DFT results

We ran optB88-vdW//rev-vdW-DF2 on the reaction CH3CH2OH* → CH2CH2OH* + H* on Ru(0001) precovered with 3.1 Me-amd per nm² (1.59 nm² cell, Me-amd: N,N'-dimethylacetamidinate) (remark: the same calculation in rev-vdW-DF2 missed its lab check on clean surfaces' barriers) and found that its activation barrier from the adsorbed reactant is 1.19 eV, its reverse activation barrier from the separately adsorbed products is 0.55 eV and its energy of the transition state relative to the gas-phase reactant is 0.66 eV. We ran rev-vdW-DF2 on the reaction OC(O)CFO* → CFC(O)O* + O* on Ir(100) (remark: this method missed its lab check) and found that its activation barrier from the adsorbed reactant is 0.82 eV.